Formula; System; Theory; Remark; Isotropic ²⁷Al hyperfine coupling a [MHz]; Axial ²⁷Al hyperfine coupling b (A∥ = a + 2b) [MHz]
AlN; defect pair of Al-site B and Al-site B, charge -1, spin 1/2, about C1 symmetry, nucleus: Al with 4 N at 1.90 to 1.96 Å, 3.06 Å from the atom with the most spin; r2SCAN on HSE06 geometries; "this charge is never the stable one; the isotropic part lacks core polarization"; 32.1; 1.83